Simulation summary

Formula  Space group  Case  Functional  Remark  Result
C (carbon)  Fd-3m, no. 227  90° Lomer dislocation, Burgers vector 1/2⟨110⟩, line along ⟨110⟩, glide plane (001), core structure: 5/7 ring, dipole array with cores 12 Å apart  r2SCAN  not checked against measurements; the crystal between the cell's cores is strongly sheared  min. core bond angle 98 deg; upper limit of the bond-angle range at the core 129 deg; lowest Voronoi volume change per atom with respect to the bulk, dislocation core -14.0 %; max. ΔV/V_bulk of the atomic Voronoi cells at the core 29.5 %
BN  F-43m  perfect 60° dislocation, Burgers vector 1/2⟨110⟩, line along ⟨110⟩, glide plane (111), lowest core structure found, dipole array with cores 12 Å apart  r2SCAN  not checked against measurements  lower end of the bond-angle range at the N core 94 deg; maximum bond angle at the N core 135 deg; (ΔV/V_bulk)_min of the atomic Voronoi cells at the N core -10.4 %; upper limit of the per-atom Voronoi volume change with respect to the perfect crystal, N core 17.5 %
GaN (gallium(III) nitride)  P6_3mc, no. 186  c-type screw dislocation threading along [0001], b = [0001], u = [0001], lowest-energy core of those found, periodic array of dipoles, d_core–core = 18 Å  r2SCAN  not checked against measurements  min. core bond angle 73 deg; upper limit of the bond-angle range at the core 135 deg; lowest Voronoi volume change per atom with respect to the bulk, dislocation core -11.1 %; max. ΔV/V_bulk of the atomic Voronoi cells at the core 9.0 %
GaP (gallium(III) phosphide)  F-43m, no. 216  90° Lomer dislocation, Burgers vector 1/2⟨110⟩, line along ⟨110⟩, glide plane (001), core structure: 5/7 ring, dipole array with cores 19 Å apart  r2SCAN  not checked against measurements; the crystal between the cell's cores is strongly sheared  lower end of the bond-angle range at the Ga core 99 deg; maximum bond angle at the Ga core 133 deg; (ΔV/V_bulk)_min of the atomic Voronoi cells at the Ga core -10.6 %; upper limit of the per-atom Voronoi volume change with respect to the perfect crystal, Ga core 24.3 %
GaAs  F-43m  90° Shockley partial, Burgers vector 1/6⟨112⟩, line along ⟨110⟩, glide plane (111), core structure: glide set, with the double-period reconstruction, dipole array with cores 20 Å apart  r2SCAN  not checked against measurements  lower end of the bond-angle range at the Ga core 92 deg; maximum bond angle at the Ga core 136 deg; (ΔV/V_bulk)_min of the atomic Voronoi cells at the Ga core -5.1 %; upper limit of the per-atom Voronoi volume change with respect to the perfect crystal, Ga core 8.1 %
ZnS (zinc(II) sulfide)  F-43m, no. 216  90° Lomer dislocation, 1/2⟨110⟩(001) slip system, line along ⟨110⟩, most stable core structure found, dipole array with a core–core distance of 19 Å  r2SCAN  not checked against measurements; the crystal between the cell's cores is strongly sheared  lower end of the bond-angle range at the S core 93 deg; maximum bond angle at the S core 128 deg; (ΔV/V_bulk)_min of the atomic Voronoi cells at the S core -8.9 %; upper limit of the per-atom Voronoi volume change with respect to the perfect crystal, S core 18.9 %